Computed values

Within r2SCAN, Pd on the Ru site in RuTlF6 (space group R-3, rhombohedral) (1 out of 4) is found to have a M_tot per cell of 8 μ_B and a largest atomic spin magnetic moment of 1.785 μ_B.
Within r2SCAN, the (100) CaMn2NP surface (space group Cmcm, orthorhombic) (7.1-Å-thick slab) is found to have a mean NN distance of 2.064 Å, a z_max − z_min of the slab's atomic positions of 5.565 Å and a shortest nearest-neighbor distance of 1.790 Å.
the (100) CsCdInP2 surface (space group C2/m, monoclinic) (20.5-Å-thick slab) was studied in HSE06, where its electron affinity equals 2.57 eV.
Within r2SCAN, Mn substituting for V (site 3 of 3) in VWN2 (space group P3m1) (1 in 12) is found to have a density of states within about 0.4 eV of the Fermi energy of 0.414 states/eV per atom, a spin polarization P close to the Fermi level of 1.05 %, a M_tot per cell of 2.445 μ_B and a largest atomic spin magnetic moment of 3.388 μ_B.
Within optPBE-vdW, Ag2H2F5 (space group Immm) is found to have a computed bandgap of 0.00 eV.
Within r2SCAN+SOC, a neutral P vacancy in BaZn3P3 (space group Pm-3n, cubic) (28-atom host supercell, chemical potentials taken from the elemental phases) is found to have a defect formation energy of 1.66 eV.
The (010) surface of La2NiAu2 (space group C2/m) (4.0 Å film) was studied in r2SCAN+rVV10, where its E_vac − EF equals 2.59 eV.
A neutral C interstitial in TiNb2Ru4Al (space group R-3m) (32-atom cell) was studied in LDA, where its density of states within about 0.4 eV of the Fermi energy equals 0.426 states/eV per atom.
The (10-11) surface of BaMg2Ag2Ga2 (space group R-3m) (3.9 Å film) was studied in r2SCAN+SOC, where its density of states within about 0.2 eV of the Fermi energy equals 0.541 states/eV per atom.
TaIr (space group I4_1/amd, tetragonal) was studied in PBEsol, where its B0 equals 297 GPa.
Neutral interstitial H in Na2SrPbCl6 (space group R3, rhombohedral) (40-atom host supercell, chemical potentials taken from the elemental phases) was studied in LDA (remark: doubtful: it includes the strain energy of another functional's geometry), where its defect formation energy equals 2.45 eV.
In on the Ge site (9-fold site) in ScNi6Ge4 (space group P-6m2, hexagonal) (1 out of 12) was studied in r2SCAN+SOC (remark: doubtful: it includes the strain energy of another functional's geometry), where its substitutional energy equals 1.43 eV.
the (001) BaPdIn surface (space group C2/m, monoclinic) (17.1-Å-thick slab) was studied in HSE06, where its computed bandgap equals 0.00 eV.
Within r2SCAN, the (010) surface of La3FeC3 (space group Cmcm) (10.6 Å film) is found to have a net magnetic moment μ of 0.28 μ_B/atom.
Within PBEsol, Zn3BeS2Te2 (space group Pm, monoclinic) is found to have a volume of 22.0 Å^3/atom.
Within r2SCAN, Ag on the Si site in C40 CrSi2 (1 out of 18) is found to have a unit cell dimension a of 4.427 Å, a unit cell dimension c of 6.299 Å, a ⟨d⟩ from the doped site to its 10 NNs of 2.571 Å and a relative change in volume per atom of 2.545 %.